Simulation summary

| compound | system | theory | Al–C interatomic distance (4 closest C neighbours) [Å] | stretching force constant between aluminum and each of its 4 nearest carbon atoms [eV/Å²] | Al–Si interatomic distance (6 closest Si neighbours) [Å] | stretching force constant between aluminum and each of its 6 nearest silicon atoms [eV/Å²] |
|---|---|---|---|---|---|---|
| beta-SiC | Al interstitial (Al(i)), in the q = +3 charge state | r2SCAN | 1.89 | 12.5 | 2.38 | 9.3 |